Compound; Case; Theory; Remark; ω_harm [1/cm]; Vibrational wavenumber in the harmonic approximation with hydrogen exchanged for deuterium [1/cm]
clean Si(001)-2×1; band of the rock of AsH2 bonded to Si (one mode per cell) at the reacting site after the step AsH3(g) → AsH2* + H* (at neighbouring atoms of two dimers in one row (bare Si and bare Ge)), 2.4 nm² cell; r2SCAN+rVV10; the product may have lower forms; 625; 459